Calculated properties

* TiRhIrIn (space group F-43m): GGA-PBEsol (remark: without LO-TO splitting) highest optical phonon frequency at Γ 206 cm⁻¹
* V2CdCl6 (space group C2/m): rVV10 (remark: not the ground state) electron effective mass 0.54 m0
* VRh (space group Cmmm), +1.5% biaxial strain in the (100) plane: HSE (remark: without LO-TO splitting) highest optical phonon frequency at Γ 364 cm⁻¹
* TaNb2Sb3 (space group Imm2): GGA-PBEsol volume per atom 21 Å^3/atom
* ordered Sn0.1Ge0.3Si0.6 (space group R3m): r²SCAN+SOC calculated energy band gap 0.2 eV
* Pt7In (space group Fm-3m): GGA-PBEsol (remark: without LO-TO splitting) highest optical phonon frequency at Γ 205 cm⁻¹
* Mg3Zn3S2Te3Se (space group Cm): HSE electron effective mass 0.19 m0
* PbB2ZrS3O3 (space group P1): r²SCAN+rVV10 formation enthalpy -1.8 eV per atom
* TiAs (space group P63/mmc), +4.5% uniaxial strain along [11-20]: r²SCAN strain averaged over the two transverse directions -1.184 %
* Ga4SnSb2Te (space group I-42m): PET-OMAD-S (machine-learned potential) volume per atom 29 Å^3/atom
* Cd3Te2Se (space group Cm): DFT-LDA (remark: doubtful: it includes the strain energy of another functional's geometry) CdSe–CdTe mixing energy (R3m endmembers as reference) 12.30 meV atom⁻¹
* SnSTe (space group R-3m): r²SCAN+D3(BJ) formation enthalpy -0.3 eV per atom
* Pt3GeSi2 (space group Cm): GGA-PBEsol (remark: doubtful: it relaxed to a cell whose proportions differ from the given one's by over 8%) volume per atom 16 Å^3/atom
* Ti3CuAl2 (space group P4/mmm): optPBE-vdW lowest q = 0 optical phonon frequency ν_opt (minus sign if imaginary) 115.3 cm⁻¹
* LaLuSe3 (space group Pnma): PBEsol+D3 (remark: doubtful: it includes the strain energy of another functional's geometry) formation enthalpy -2.0 eV per atom
* CrRu (space group Pm-3m): r²SCAN DOS within ~0.4 eV of EF 1.265 states/eV per atom, spin polarization ratio near the Fermi energy 85.24 %, maximum zone-centre vibrational frequency of the computational cell 244.7 cm⁻¹, maximum local spin moment 2.538 μB